DFT results

When orthorhombic dibarium silicate (Pnma) (under 6 GPa pressure) is calculated with r2SCAN+D3(BJ), the electron effective mass is 0.64 m_e. When Ruddlesden–Popper Li₂La₂Ti₃O₁₀ (+1.5% (110) biaxial strain, out-of-plane dimension fixed) is calculated with DFT (PBEsol), the electron effective mass is 0.59 m_e. When InAlO₃ (R3m) is calculated with PBE+D3(BJ), the electron effective mass is 0.18 m_e. We ran DFT (PBEsol) on LaBN₂ (P1̄) ((010) in-plane biaxial strain of +1.5%) and found that its electron effective mass is 1.35 m_e.